## the aqueous oxidation of the Si-Ge bond of SiH2(GeH3)-GeH3 (a cluster model of SiGe) by H2O2 with HCl, 3 further explicit waters, etchant at 1 mol/L, its parts already together, one-step oxidation
LC-ωPBE-D3(BJ)/SMD//B3LYP-D4 results
remark: this method missed its lab check; the change with temperature is unreliable; ωB97M-V's barriers for Ge and SiGe are far above those from measured etch rates
decadic logarithm of the Eyring–Polanyi rate per bond in s⁻¹ at 80 °C with the pre-formed etchant complex at 1 mol dm⁻³: -12.5

## aqueous cleavage of the Si-H bond of Si(OSiH3)(SiH3)(OH)-H (a cluster model of silicon with oxygen) by HF2⁻, 3 further explicit waters, etchant at 1 mol/L, associative path
ωB97M-V/C-PCM//B3LYP-D4 results
remark: this method missed its lab check; the change with temperature is unreliable
log10 of the pseudo-first-order Eyring rate constant per bond in s⁻¹ at 80 °C and 1 mol/L etchant: 4.7

## breaking of the Si-N bond by NH2O⁻(aq) in SiN_x modeled as the cluster SiF3-N(SiH3)2, 3 further explicit waters, etchant at 1 mol/L, associative path
PBE0-D3(BJ)/SMD//B3LYP-D4 results
remark: this method missed its lab check; the change with temperature is unreliable; rough, as its top isn't a saddle; ωB97M-V's Si-N barriers are far below those from measured etch rates
log10 of the pseudo-first-order Eyring rate constant per bond in s⁻¹ at 80 °C and 1 mol/L etchant: -30.6

## the aqueous cleavage of the Mo-O bond of MoO2(OH)-OMoO2OH (a cluster model of MoO3) by water, 3 further explicit waters, in pure water, hydrolysis
ωB97M-V/C-PCM//B3LYP-D4 results
remark: this method missed its lab check; the change with temperature is unreliable; rough, as its top isn't a saddle; the metal has fewer neighbors than in many solids, so may react far more easily than its film; the metal may hold too few waters; ωB97M-V's barriers on metals are below measured ones; forms with a further bridge, which can be much lower, were left out
log10(k_Eyring/s⁻¹) per bond at 80 °C in pure water: 6.1
log10(k_Eyring/s⁻¹) per bond at 160 °C in pure water: 5.4

## aqueous cleavage of the Hf-O bond of Hf(OH)3-OZr(OH)3 (a cluster model of doped or mixed HfO2) by H3PO4, 3 further explicit waters, etchant at 1 mol/L, a path on which the metal first binds the new group
LC-ωPBE-D3(BJ)/SMD//B3LYP-D4 results
remark: this method missed its lab check; the change with temperature is unreliable; rough, as its top isn't a saddle; B3LYP-D4 and ωB97M-V disagree, so the saddle may be misplaced; the metal has fewer neighbors than in many solids, so may react far more easily than its film; the metal may hold too few waters; ωB97M-V's barriers on metals are below measured ones; forms with a further bridge, which can be much lower, were left out
log10 of the pseudo-first-order Eyring rate constant per bond in s⁻¹ at 80 °C and 1 mol/L etchant: -0.2
log10 of the pseudo-first-order Eyring rate constant per bond in s⁻¹ at 160 °C and 1 mol/L etchant: 1.8

## aqueous-phase scission of the indium–antimony bond in InCl2(H2O)-SbH2 (a molecular model for InSb) by the OH⁻ ion, 3 further explicit waters, etchant at 1 mol/L, hydrolysis
ωB97M-V/C-PCM//B3LYP-D4 results
remark: this method missed its lab check; the change with temperature is unreliable; the metal has fewer neighbors than in many solids, so may react far more easily than its film; the metal may hold too few waters; ωB97M-V's barriers on metals are below measured ones
log10 of the pseudo-first-order Eyring rate constant per bond in s⁻¹ at 80 °C and 1 mol/L etchant: -3.3

## Si–Ge bond cleavage in Si(GeH3)(OH)2-GeH3 (SiGe cluster model) by OH⁻ and N(CH3)4⁺ in aqueous solution, 3 further explicit waters, etchant at 1 mol/L, its parts already together, associative path
PBE0-D3(BJ)/SMD//B3LYP-D4 results
remark: this method missed its lab check; the change with temperature is unreliable; ωB97M-V's barriers for Ge and SiGe are far above those from measured etch rates
decadic logarithm of the Eyring–Polanyi rate per bond in s⁻¹ at 80 °C with the pre-formed etchant complex at 1 mol dm⁻³: 4.1

## the aqueous cleavage of the Ga-O bond of Ga(OH)2(H2O)-OZn(OH)(H2O)2 (a cluster model of an oxide of In, Ga, Zn or Sn, such as IGZO or ITO) by water, 3 further explicit waters, in pure water, hydrolysis
LC-ωPBE-D3(BJ)/SMD//B3LYP-D4 results
remark: this method missed its lab check; the change with temperature is unreliable; the metal has fewer neighbors than in many solids, so may react far more easily than its film; the metal may hold too few waters; ωB97M-V's barriers on metals are below measured ones; forms with a further bridge, which can be much lower, were left out
log10(k_Eyring/s⁻¹) per bond at 80 °C in pure water: 4.6
log10(k_Eyring/s⁻¹) per bond at 160 °C in pure water: 4.4

## wet-etch step in which H3PO4 in water breaks the Ga-O bond of the Ga2O3 cluster model GaF2(H2O)-OGa(OH)2(H2O), 3 further explicit waters, etchant at 1 mol/L, a path on which the metal first binds the new group
ωB97M-V/C-PCM//B3LYP-D4 results
remark: this method missed its lab check; the change with temperature is unreliable; the metal has fewer neighbors than in many solids, so may react far more easily than its film; the metal may hold too few waters; ωB97M-V's barriers on metals are below measured ones; forms with a further bridge, which can be much lower, were left out
log10 of the pseudo-first-order Eyring rate constant per bond in s⁻¹ at 80 °C and 1 mol/L etchant: 4.8
log10 of the pseudo-first-order Eyring rate constant per bond in s⁻¹ at 160 °C and 1 mol/L etchant: 6.2

## aqueous cleavage of the Si-O bond of SiF3-OSO2OH (a cluster model of SiO2 in sulfuric acid) by acid hydrolysis with H3O⁺, 3 further explicit waters, etchant at 1 mol/L, associative path
r²SCAN-D4/SMD//B3LYP-D4 results
remark: this method missed its lab check; the change with temperature is unreliable; a lower path may exist; probably too high, as the hydronium must stay beside the bond
log10 of the pseudo-first-order Eyring rate constant per bond in s⁻¹ at 80 °C and 1 mol/L etchant: 8.7
log10 of the pseudo-first-order Eyring rate constant per bond in s⁻¹ at 160 °C and 1 mol/L etchant: 7.6

## wet-etch step in which aqueous F⁻ breaks the Si-C bond of the SiC or SiCO model cluster Si(OH)3-CH2CH2SiH3, 3 further explicit waters, etchant at 1 mol/L, associative path
PBE0-D3(BJ)/SMD//B3LYP-D4 results
remark: this method missed its lab check; the change with temperature is unreliable
log10 of the pseudo-first-order Eyring rate constant per bond in s⁻¹ at 80 °C and 1 mol/L etchant: -12.9

## Si–C cleavage reaction of Si(OH)3-CH2CH2SiH3 (a cluster modeling SiC or SiCO) with HF in water, 3 further explicit waters, etchant at 1 mol/L, associative path
LC-ωPBE-D3(BJ)/SMD//B3LYP-D4 results
remark: this method missed its lab check; the change with temperature is unreliable
log10 of the pseudo-first-order Eyring rate constant per bond in s⁻¹ at 80 °C and 1 mol/L etchant: -13.4

## wet-etch step in which HCl in water breaks the Si-O bond of the SiO2 cluster model Si(OSiH3)3-OH, 3 further explicit waters, etchant at 1 mol/L, its parts already together, direct path with no adduct
r²SCAN-D4/SMD//B3LYP-D4 results
remark: this method missed its lab check; the change with temperature is unreliable
decadic logarithm of the Eyring–Polanyi rate per bond in s⁻¹ at 80 °C with the pre-formed etchant complex at 1 mol dm⁻³: -1.5

## Si-O bond-breaking reaction of water with the borosilicate glass model Si(OH)3-OB(OH)2 in aqueous solution (aided by H3PO4), 3 further explicit waters, etchant at 1 mol/L, associative path
PBE0-D3(BJ)/SMD//B3LYP-D4 results
remark: this method missed its lab check; the change with temperature is unreliable
log10 of the pseudo-first-order Eyring rate constant per bond in s⁻¹ at 80 °C and 1 mol/L etchant: 1.1
log10 of the pseudo-first-order Eyring rate constant per bond in s⁻¹ at 160 °C and 1 mol/L etchant: 1.2

## aqueous-phase scission of the tin–oxygen bond in Sn(OH)3-OSn(OH)3 (a molecular model for SnO2) by the OH⁻ ion, 1 further explicit water, etchant at 1 mol/L, hydrolysis
LC-ωPBE-D3(BJ)/SMD//B3LYP-D4 results
remark: this method missed its lab check; the change with temperature is unreliable; the metal has fewer neighbors than in many solids, so may react far more easily than its film; the metal may hold too few waters; with so few waters the separated reactants lie too high, so the etchant seems too reactive; ωB97M-V's barriers on metals are below measured ones; forms with a further bridge, which can be much lower, were left out
log10 of the pseudo-first-order Eyring rate constant per bond in s⁻¹ at 80 °C and 1 mol/L etchant: 6.0

## wet-etch step in which HCl in water breaks the Ge-S bond of the GeS2 cluster model GeH2(OH)-SGeH3, 3 further explicit waters, etchant at 1 mol/L, its parts already together, direct path with no adduct
LC-ωPBE-D3(BJ)/SMD//B3LYP-D4 results
remark: this method missed its lab check; the change with temperature is unreliable
decadic logarithm of the Eyring–Polanyi rate per bond in s⁻¹ at 80 °C with the pre-formed etchant complex at 1 mol dm⁻³: 2.7

## NH3-assisted hydrolysis of the Al–N bond in the AlN cluster model Al(OH)2(H2O)-NHAl(OH)2(H2O) in aqueous solution, 3 further explicit waters, etchant at 1 mol/L, hydrolysis
r²SCAN-D4/SMD//B3LYP-D4 results
remark: this method missed its lab check; the change with temperature is unreliable; the metal has fewer neighbors than in many solids, so may react far more easily than its film; the metal may hold too few waters; ωB97M-V's barriers on metals are below measured ones; forms with a further bridge, which can be much lower, were left out
log10 of the pseudo-first-order Eyring rate constant per bond in s⁻¹ at 80 °C and 1 mol/L etchant: 5.9

## acid hydrolysis of the Ge–O bond in the GeO2 cluster model Ge(OH)F2-OGe(OH)3 by aqueous H3O⁺, 3 further explicit waters, etchant at 1 mol/L, associative path
r²SCAN-D4/SMD//B3LYP-D4 results
remark: this method missed its lab check; the change with temperature is unreliable; probably too high, as the hydronium must stay beside the bond
log10 of the pseudo-first-order Eyring rate constant per bond in s⁻¹ at 80 °C and 1 mol/L etchant: 4.0
log10 of the pseudo-first-order Eyring rate constant per bond in s⁻¹ at 160 °C and 1 mol/L etchant: 3.4

## aqueous oxidation of the Si-Si bond of SiF-Si under the dimer of a nine-atom cage cut from Si(100) and capped with H (a cluster model of silicon) by HO2⁻, 3 further explicit waters, etchant at 1 mol/L, multistep oxidation
r²SCAN-D4/SMD//B3LYP-D4 results
remark: this method missed its lab check; the change with temperature is unreliable
log10 of the pseudo-first-order Eyring rate constant per bond in s⁻¹ at 80 °C and 1 mol/L etchant: 7.9

## Si–Ge oxidation by H2O2(aq) in SiGe modeled as the SiH2(OH)-Ge(GeH3)3 cluster, 3 further explicit waters, etchant at 1 mol/L, multistep oxidation
LC-ωPBE-D3(BJ)/SMD//B3LYP-D4 results
remark: this method missed its lab check; the change with temperature is unreliable; ωB97M-V's barriers for Ge and SiGe are far above those from measured etch rates
log10 of the pseudo-first-order Eyring rate constant per bond in s⁻¹ at 80 °C and 1 mol/L etchant: -4.4

## acid hydrolysis of the In–O bond in the In2O3 cluster model In(OH)2(H2O)-OIn(OH)2(H2O) by aqueous H3O⁺, 3 further explicit waters, etchant at 1 mol/L, hydrolysis
PBE0-D3(BJ)/SMD//B3LYP-D4 results
remark: this method missed its lab check; the change with temperature is unreliable; the metal has fewer neighbors than in many solids, so may react far more easily than its film; the metal may hold too few waters; ωB97M-V's barriers on metals are below measured ones; forms with a further bridge, which can be much lower, were left out
log10 of the pseudo-first-order Eyring rate constant per bond in s⁻¹ at 80 °C and 1 mol/L etchant: 6.1
log10 of the pseudo-first-order Eyring rate constant per bond in s⁻¹ at 160 °C and 1 mol/L etchant: 7.3

## Si–O bond cleavage by H3PO4 in the low-k organosilicate cluster model Si(CH3)2F-OSiH3 in aqueous solution, 3 further explicit waters, etchant at 1 mol/L, associative path
LC-ωPBE-D3(BJ)/SMD//B3LYP-D4 results
remark: this method missed its lab check; the change with temperature is unreliable
log10 of the pseudo-first-order Eyring rate constant per bond in s⁻¹ at 80 °C and 1 mol/L etchant: -1.6
log10 of the pseudo-first-order Eyring rate constant per bond in s⁻¹ at 160 °C and 1 mol/L etchant: -1.0

## aqueous-phase scission of the gallium–phosphorus bond in Ga(OH)2(H2O)-PH2 (a molecular model for GaP) by the OH⁻ ion, 4 further explicit waters, etchant at 1 mol/L, hydrolysis
ωB97M-V/C-PCM//B3LYP-D4 results
remark: this method missed its lab check; the change with temperature is unreliable; the vibrations don't confirm a saddle; the metal has fewer neighbors than in many solids, so may react far more easily than its film; the metal may hold too few waters; ωB97M-V's barriers on metals are below measured ones
log10 of the pseudo-first-order Eyring rate constant per bond in s⁻¹ at 80 °C and 1 mol/L etchant: -1.0

## wet-etch step in which aqueous OH⁻ cleaves Si(OH)F2-F at the Si-F bond, 3 further explicit waters, etchant at 1 mol/L, associative path
r²SCAN-D4/SMD//B3LYP-D4 results
remark: this method missed its lab check; the change with temperature is unreliable
log10 of the pseudo-first-order Eyring rate constant per bond in s⁻¹ at 80 °C and 1 mol/L etchant: 6.5